{"compound": "Cd₂CsSe₃", "space_group": "C2", "method": "r2SCAN+rVV10", "relative mass taken up as O₂ in the first step [%]": 6.9}
{"compound": "NaAsTe2", "space_group": "R-3m", "method": "DFT (r2SCAN)", "relative mass taken up as O₂ in the first step [%]": 2.0}
{"compound": "Rb₃SbSe₄", "space_group": "I-43m", "method": "r2SCAN+rVV10", "relative mass taken up as O₂ in the first step [%]": 6.3}
{"compound": "TiCdNa₂S₄", "space_group": "P2/c", "method": "r2SCAN+rVV10", "relative mass taken up as O₂ in the first step [%]": 9.6}
{"compound": "Cs3Au2N3", "space_group": "C2/m", "method": "DFT (r2SCAN)", "relative mass taken up as O₂ in the first step [%]": 0.8}
{"compound": "ZnGe₅As₂", "space_group": "P-4m2", "method": "r2SCAN+rVV10", "relative mass taken up as O₂ in the first step [%]": 22.1}
{"compound": "Pb₂P₂Se₆", "space_group": "P-31c", "method": "r2SCAN+rVV10", "relative mass taken up as O₂ in the first step [%]": 10.1}
{"compound": "HgTe", "space_group": "Pnma", "method": "r2SCAN+D4", "relative mass taken up as O₂ in the first step [%]": 9.7}
{"compound": "RuPtTe₄", "space_group": "Pmn2₁", "method": "DFT (r2SCAN)", "relative mass taken up as O₂ in the first step [%]": 11.9}
{"compound": "Hg₆Cs₂Te₇", "space_group": "P4₂nm", "method": "r2SCAN+rVV10", "relative mass taken up as O₂ in the first step [%]": 2.0}
{"compound": "Cu10Te4S13", "space_group": "I-42m", "method": "DFT (r2SCAN)", "relative mass taken up as O₂ in the first step [%]": 14.3}
{"compound": "Li3VS4", "space_group": "I-42m", "method": "DFT (r2SCAN)", "relative mass taken up as O₂ in the first step [%]": 32.0}